Calculated properties

* NiHf11O24 (P-1), no spin: DFT (r2SCAN) enthalpy of formation -3.5 eV atom⁻¹
* CuGa4As3Te2 (No. 119): r2SCAN+rVV10 calculated Eg 0.4 eV
* Ni2Pt (001) surface (No. 10), slab: large: DFT (r2SCAN) ΔE_O* (r2SCAN) 1.06 eV
* In32P31I (No. 215): r2SCAN+rVV10 volume 26 Å³ per atom
* Zr5CN4 (No. 166), dilute solid solution of copper: DFT (LDA) enthalpy of dissolution per Cu atom 2.60 eV, copper solution energy E_sol at saturation 2.69 eV, ΔV_rel(Cu) 10.3 Å3, heat of solution at saturation minus that from the element 0.09 eV
* ZnMo2O4 (No. 57): r2SCAN+U maximum local magnetic moment 1.73 μB, energy change from FM to the most stable non-FM ordering -132 meV per magnetic atom
* kesterite Ag2CdSnS4: r2SCAN+rVV10 net spin moment 0.0 μ_B/atom
* BiCoS (No. 198): r2SCAN+rVV10 enthalpy of formation -0.2 eV atom⁻¹
* Cs2GeAs2 (No. 72): hybrid DFT (HSE06) calculated minimum direct band gap 1.95 eV, calculated band gap including spin-orbit coupling 1.55 eV
* Cu3Ga4Al7O18 (No. 12): r2SCAN, averaged at 300 K, over all directions avg. mh* 3.50 m0
* Ag6Ta5TeF36 (No. 6): DFT (r2SCAN) volume 15 Å³ per atom
* K4Bi3SbO12 (R3), (3-2-12) surface: DFT (r2SCAN) (remark: may be polar) surface energy 0.8 J/m²